Be-doped m-Hf0.5Zr0.5O2 (P21/c), 3.12 cat% Be, with 1.56% compensating O vacancies, fully relaxed Zr16Hf15BeO63 supercell, one special quasi-random structure by r2SCAN+rVV10 → monoclinic β angle 99.1 deg, unit-cell volume per cation site 34.63 Å³
monoclinic (P21/c) HfO2 with Ti on 6.25% of the cation sites, clamped to the polar phase's (001) plane at +1% biaxial strain, in its own lowest orientation, one quasi-random Hf30Ti2O64 cell by r2SCAN+rVV10 → monoclinic β angle 99.1 deg, unit-cell volume per cation site 34.12 Å³, average biaxial film stress σf (compressive negative) 4.0 GPa
m-ZrO2 (space group P21/c) with substitutional Ga at 12.5% of cation sites and F at 6.25% of anion sites, fully relaxed Zr28Ga4O60F4 supercell, one special quasi-random structure by r2SCAN+rVV10 → monoclinic β angle 98.8 deg, unit-cell volume per cation site 34.80 Å³
La-doped m-Hf0.75Zr0.25O2 (P21/c), 12.5 cat% La, with 3.12% compensating O vacancies, fully relaxed Hf21Zr7La4O62 supercell, one special quasi-random structure by r2SCAN+rVV10 → monoclinic β angle 98.4 deg, unit-cell volume per cation site 35.83 Å³
Ce-doped m-Hf0.5Zr0.5O2 (P21/c), 9.38 cat% Ce, fully relaxed Zr15Hf14Ce3O64 supercell, one special quasi-random structure by r2SCAN+rVV10 → monoclinic β angle 99.0 deg, unit-cell volume per cation site 35.45 Å³
monoclinic (P21/c) HfO2 with La on 6.25% of the cation sites and Nb on 6.25% of the cation sites, stress-free, one quasi-random Hf28La2Nb2O64 cell by r2SCAN+rVV10 → monoclinic β angle 98.8 deg, unit-cell volume per cation site 34.86 Å³
m-HfO2 (space group P21/c) with substitutional Ta at 12.5% of cation sites and N at 6.25% of anion sites, fully relaxed Hf28Ta4O60N4 supercell, one special quasi-random structure by r2SCAN+rVV10 → monoclinic β angle 99.4 deg, unit-cell volume per cation site 34.01 Å³
oxygen-deficient m-HfO2, S.G. P21/c, 1.56% of the oxygen sublattice vacant without charge compensation, epitaxially matched to polar-phase (001) at -2% in-plane biaxial strain, oriented to minimize its own energy, Hf32O63 cell by r2SCAN+rVV10 → monoclinic β angle 98.0 deg, unit-cell volume per cation site 33.18 Å³, average biaxial film stress σf (compressive negative) -10.1 GPa
Lu-doped m-ZrO2 (P21/c), 18.8 cat% Lu, with 4.69% compensating O vacancies, fully relaxed Zr26Lu6O61 supercell, one special quasi-random structure by r2SCAN+rVV10 (remark: the monoclinic phase is strongly distorted) → monoclinic β angle 98.1 deg, unit-cell volume per cation site 35.46 Å³
Ca-doped m-ZrO2 (space group P21/c), 3.12 cat.% Ca, with 1.56% compensating and 3.12% uncompensated vacancies on the O sites, fully relaxed Zr31CaO61 supercell, one special quasi-random structure by r2SCAN+rVV10 (remark: only r2SCAN+rVV10 found the lowest electronic state) → monoclinic β angle 98.9 deg, unit-cell volume per cation site 35.04 Å³
P21/c ZrO2, polar-phase (101) in-plane lattice, ε∥ = -3%, this phase in its lowest-energy epitaxial orientation by r2SCAN+rVV10 (remark: the monoclinic phase is strongly distorted) → monoclinic β angle 96.9 deg, unit-cell volume per cation site 34.90 Å³, average biaxial film stress σf (compressive negative) -3.5 GPa
monoclinic (P21/c) HfO2 with Mo on 6.25% of the cation sites and compensating vacancies on 3.12% of the cation sites, stress-free, one quasi-random Hf29Mo2O64 cell by r2SCAN+rVV10 → monoclinic β angle 99.3 deg, unit-cell volume per cation site 33.94 Å³
ZrO2 with the monoclinic P21/c structure and dual cation substitution by Mg (3.12%) and Ta (6.25%), fully relaxed Zr29Ta2MgO64 supercell, one special quasi-random structure by r2SCAN+rVV10 → monoclinic β angle 99.1 deg, unit-cell volume per cation site 34.73 Å³
m-Hf0.5Zr0.5O2 (space group P21/c) with substitutional Ta at 3.12% of cation sites and N at 1.56% of anion sites, fully relaxed Zr16Hf15TaO63N supercell, one special quasi-random structure by r2SCAN+rVV10 → monoclinic β angle 99.3 deg, unit-cell volume per cation site 34.61 Å³
baddeleyite-type (P21/c) HfO2 with 12.5% Mo substitution and 6.25% charge-compensating vacancies, both as a share of cation sites, fully relaxed Hf26Mo4O64 supercell, one special quasi-random structure by r2SCAN+rVV10 → monoclinic β angle 98.9 deg, unit-cell volume per cation site 33.99 Å³
Mn-doped m-HfO2 (P21/c), 3.12 cat% Mn, with 1.56% compensating O vacancies, fully relaxed Hf31MnO63 supercell, one special quasi-random structure by r2SCAN+rVV10 → monoclinic β angle 99.4 deg, unit-cell volume per cation site 34.27 Å³, net spin magnetic moment of the simulation cell, parallel initial spins 5 μB